With optB88-vdW, we obtain for cubic CdZn3 [No. 221] a mean atomic volume of 17.4 Å3/atom.